When tricarbonyl(2,3-dimethylbutadiene)ruthenium adsorbed on a full inhibitor layer of acetic acid (bound by AcOH + OH* → C2H3O2* + H2O; 3.4 per nm²), less one molecule per cell, on a-SiO2 (4.1 OH/nm²) (surface cell area 1.45 nm²) is calculated with transition-state theory on r2SCAN+rVV10 (remark: not checked against measurements; one patch of a glass that a learned potential made; the slab has a lower form; with estimated vibrations), the Arrhenius activation energy for molecular desorption (250 °C) is 0.62 eV, the log10(ν_des / s⁻¹) for desorption of the intact molecule at 250 °C is 18.4, the log10 of the first-order rate constant for molecular desorption in s⁻¹ at 150 °C is 11.0 and the log10 of the first-order rate constant for molecular desorption in s⁻¹ at 250 °C is 12.4.